| crystal | symmetry | system | theory | result |
|---|---|---|---|---|
| CoMnV2As2 | R3m, No. 160 | - | GGA-PBE | a 3.920 angstrom; unit-cell parameter c 19.02 angstrom; density ρ 7.196 g cm⁻³; mean NN distance 2.359 angstrom; d_min(Mn–first shell) 2.294 angstrom; distance from manganese to the furthest atom in its first coordination sphere 2.406 angstrom |
| Sc2InGa2N5 | R-3m | +0.75% biaxial strain in the (0001) plane | GGA-PBE | a 3.187 angstrom; unit-cell parameter c 38.26 angstrom; density ρ 6.133 g cm⁻³; mean NN distance 2.218 angstrom; d_min(In–first shell) 2.329 angstrom; distance from indium to the furthest atom in its first coordination sphere 2.329 angstrom |